## F on O's site in amorphous InGaZnO4, at an O site originally bonded to Zn at 1.92 Å, Zn at 1.95 Å, In at 2.09 Å, Zn at 2.22 Å
DFT-HSE06 results
remark: a learned potential made the glass; not checked against measurements; one site in one model
Fermi level, counted upwards from the conduction band minimum, at which the ion takes two electrons and parts into a neutral O vacancy and a distant ion (charge +1): 0.43 eV